Simulation summary

- Zn23Be2S24 (P1): r2SCAN meta-GGA shear modulus 34 GPa, Young modulus 89 GPa
- In2AuPd (Fm-3m): r2SCAN meta-GGA shear modulus 14 GPa, Young modulus 41 GPa
- Ta8CsTe12 (P-1): r2SCAN+rVV10 shear modulus 15 GPa, Young modulus 36 GPa
- Pt2HfMgSb2 (P-4m2): r2SCAN+rVV10 shear modulus 56 GPa, Young modulus 145 GPa
- Ti13Sc11N22 (C2/m): r2SCAN meta-GGA shear modulus 169 GPa, Young modulus 406 GPa
- RhNiBa2P2 (Cmc21): r2SCAN meta-GGA shear modulus 32 GPa, Young modulus 84 GPa
- Li3SiS (R-3m): r2SCAN meta-GGA shear modulus 40 GPa, Young modulus 92 GPa
- TiScBiO6 (I4): r2SCAN meta-GGA shear modulus 29 GPa, Young modulus 79 GPa
- Al2Si2O7 (P21/c): r2SCAN meta-GGA shear modulus 88 GPa, Young modulus 221 GPa
- Li2Si4O9 (P21/c): r2SCAN meta-GGA shear modulus 40 GPa, Young modulus 99 GPa
- Zr2Si3Se (Cmcm): r2SCAN meta-GGA shear modulus 84 GPa, Young modulus 203 GPa
- Bi2Ti (Fddd): r2SCAN meta-GGA shear modulus 39 GPa, Young modulus 100 GPa
- GaCo3B (Pm-3m): r2SCAN meta-GGA shear modulus 101 GPa, Young modulus 259 GPa
- Sc2KO2N (P-3m1): r2SCAN+rVV10 shear modulus 90 GPa, Young modulus 221 GPa
- Ge3Mo2O12 (P2/m): r2SCAN+rVV10 shear modulus 45 GPa, Young modulus 117 GPa
- hexagonal Bi2Ge2Te5: r2SCAN+rVV10 shear modulus 24 GPa, Young modulus 59 GPa
- AgLiKSbS4 (I-4): r2SCAN+rVV10 shear modulus 14 GPa, Young modulus 37 GPa
- InMg6LiTe8 (Imm2): r2SCAN+rVV10 shear modulus 13 GPa, Young modulus 34 GPa
- Al3Ga5PtO14 (P1): r2SCAN meta-GGA shear modulus 112 GPa, Young modulus 290 GPa
- C14 MoBe2 (P63/mmc): r2SCAN meta-GGA shear modulus 163 GPa, Young modulus 386 GPa
- CaMoO4 (I41/amd): r2SCAN meta-GGA shear modulus 29 GPa, Young modulus 79 GPa; vs measured: CaMoO4 (I41/a): Young's modulus = 103 GPa; CaMoO4 (tetragonal, I41/a): shear modulus = 40 GPa (single crystal, 298 K, Hill average of single-crystal constants, adiabatic, ultrasonic pulse)
- ordered W0.5Mo0.5NiP2 (Pmmn): r2SCAN meta-GGA shear modulus 119 GPa, Young modulus 299 GPa
- Co3LiO6 (C2/m): r2SCAN meta-GGA shear modulus 43 GPa, Young modulus 110 GPa
- α-NaFeO2-type BiKSe2: r2SCAN meta-GGA shear modulus 22 GPa, Young modulus 54 GPa
- Ca7MnHf6N14 (R-3): r2SCAN meta-GGA shear modulus 137 GPa, Young modulus 328 GPa
- Al14Na3Ge2 (I4/mmm): r2SCAN+rVV10 shear modulus 25 GPa, Young modulus 65 GPa
- CoReB4 (Pmma): DFT (PBEsol) shear modulus 204 GPa, Young modulus 503 GPa
- ThSc8N9 (P-31m): r2SCAN meta-GGA shear modulus 140 GPa, Young modulus 341 GPa
- CaSrKNF2 (R3m): r2SCAN meta-GGA shear modulus 21 GPa, Young modulus 56 GPa
- AgPt6Hf (R-3m): r2SCAN meta-GGA shear modulus 78 GPa, Young modulus 210 GPa
- HfTi2HgC2Bi (R3m): r2SCAN meta-GGA shear modulus 28 GPa, Young modulus 78 GPa
- WRe2Ga3Si3 (Pmmn): r2SCAN meta-GGA shear modulus 152 GPa, Young modulus 369 GPa